Simulation summary

Q: What does HSE06 hybrid DFT give for rhombohedral ZnHg2Mg2S5 (No. 160) (-2.25% equibiaxial strain in (11-20))?
A: The calculated E_g^dir is 1.489 eV, the energy relative to the unstrained structure is 7.233 meV per atom and the avg. in-plane stress (+ = tension) is -2.169 GPa.

Q: What does HSE06 hybrid DFT give for Nb4Mn (I4/m)?
A: The average DOS within approximately ±0.2 eV of the Fermi level is 0.764 states/eV per atom, the G_Hill is 43.68 GPa, the Hill-averaged Young's modulus is 121.8 GPa, the second-order elastic constant C11 is 231.9 GPa, the second-order elastic constant C12 is 173.6 GPa and the second-order elastic constant C13 is 157.9 GPa.